Calculated properties

glassy InGaZnO4, 96 O atoms, non-defective cell, melt-quench realization 1 | r²SCAN with semicore states (remark: such values missed their lab check; a learned potential made the glass) | mean size of the quadrupole coupling C_Q of ¹⁷O (over all) 3.86 MHz | mean size of the quadrupole coupling C_Q of ¹⁷O (over the 54 bonded to 3 metals) 4.83 MHz | mean size of the quadrupole coupling C_Q of ¹⁷O (over the 42 bonded to 4 metals) 2.60 MHz
amorphous Ga-Zn mixed oxide with a molar Ga-to-Zn ratio of 5:1, 102 O atoms, non-defective cell, melt-quench realization 1 | r²SCAN with semicore states (remark: such values missed their lab check; a learned potential made the glass) | mean size of the quadrupole coupling C_Q of ¹⁷O (over all) 4.81 MHz | mean size of the quadrupole coupling C_Q of ¹⁷O (over the 80 bonded to 3 metals) 5.35 MHz | mean size of the quadrupole coupling C_Q of ¹⁷O (over the 20 bonded to 4 metals) 2.59 MHz
amorphous In-Zn mixed oxide with a molar In-to-Zn ratio of 1:3, 81 O atoms, non-defective cell, melt-quench realization 2 | HSE06 on r²SCAN geometries (remark: such values missed their lab check; a learned potential made the glass) | mean size of the quadrupole coupling C_Q of ¹⁷O (over all) 2.43 MHz | mean size of the quadrupole coupling C_Q of ¹⁷O (over the 5 bonded to 3 metals) 4.28 MHz | mean size of the quadrupole coupling C_Q of ¹⁷O (over the 67 bonded to 4 metals) 2.33 MHz | mean size of the quadrupole coupling C_Q of ¹⁷O (over the 9 bonded to 5 metals) 2.20 MHz
amorphous In-Ga-Zn oxide (In:Ga:Zn = 1:1:4), 84 O atoms, defect-free, quenched sample 1 | HSE06 on r²SCAN geometries (remark: such values missed their lab check; a learned potential made the glass) | mean size of the quadrupole coupling C_Q of ¹⁷O (over all) 3.24 MHz | mean size of the quadrupole coupling C_Q of ¹⁷O (over the 26 bonded to 3 metals) 4.73 MHz | mean size of the quadrupole coupling C_Q of ¹⁷O (over the 58 bonded to 4 metals) 2.57 MHz
amorphous In-Ga mixed oxide with a molar In-to-Ga ratio of 3:1, 108 O atoms, non-defective cell, melt-quench realization 1 | r²SCAN with semicore states (remark: such values missed their lab check; a learned potential made the glass) | mean size of the quadrupole coupling C_Q of ¹⁷O (over all) 3.40 MHz | mean size of the quadrupole coupling C_Q of ¹⁷O (over the 49 bonded to 3 metals) 4.68 MHz | mean size of the quadrupole coupling C_Q of ¹⁷O (over the 59 bonded to 4 metals) 2.34 MHz
a-InGaZnO (In:Ga:Zn = 3:1:1), 98 O atoms, non-defective cell, melt-quench realization 4 | HSE06 on r²SCAN geometries (remark: such values missed their lab check; a learned potential made the glass) | mean size of the quadrupole coupling C_Q of ¹⁷O (over all) 3.49 MHz | mean size of the quadrupole coupling C_Q of ¹⁷O (over the 42 bonded to 3 metals) 4.62 MHz | mean size of the quadrupole coupling C_Q of ¹⁷O (over the 56 bonded to 4 metals) 2.63 MHz